Simulation summary

r2SCAN molecular dynamics gives the recoil ejection of C from the surface of (100) face of TiC with no adsorbed species (kick along the outward normal to the C atom, which has 5 C-Ti bonds to the surface and is outermost, 0.75 nm² cell at 0 K, one trajectory after a recoil of 9.722 eV) a restoring force F acting on the recoiling C atom at 49.72 fs of 0.63 eV/Å and a restoring force F acting on the recoiling C atom at 64.64 fs of 0.29 eV/Å.